With CHGNet 0.3.0 (machine-learned potential), we obtain for the (010) surface of GeSi2N4 (P21/m) (5.9 Å film) a surface formation energy of 1.85 J m-2.

Calculations on the (110) face of tetragonal MgCdO₂ (P4/mmm, no. 123) (9.2 Å film) with PW91 (remark: doubtful: it includes the strain energy of another functional's geometry) yield a surface formation energy of 0.45 J m-2.

With MACE-MPA-0 (machine-learned potential), we obtain for the (001) face of orthorhombic lanthanum scandium oxide (Pnma, no. 62) (11.3 Å film) a surface formation energy of 1.10 J m-2.

Calculations on the (001) surface of scheelite SrWO4 (I41/a) (8.9 Å film) with MACE-MPA-0 (machine-learned potential) yield a surface formation energy of 0.48 J m-2.

With PBEsol, we obtain for the (111) surface of Mo (Im-3m) (8.1 Å film) a surface formation energy of 3.38 J m-2. Measurements on Mo (Im-3m) find a mean surface energy of 1.96 J/m² (solid-vapor, at the melting point).

With PBE+D3, we obtain for the (110) surface of MgTe (F-43m) (16.1 Å film) (remark: doubtful: it includes the strain energy of another functional's geometry) a surface formation energy of 0.47 J m-2.

Calculations on the (110) surface of zinc-blende InAs (F-43m) (6.6 Å film) with PBE yield a surface formation energy of 0.48 J m-2. Experiment gives it a surface energy of 0.43 J/m² (single crystal, (110) face, indentation).

With LAK, we obtain for the (100) surface of γ-P3N5 (Imm2) (5.2 Å film) (remark: doubtful: it includes the strain energy of another functional's geometry) a surface formation energy of 1.87 J m-2.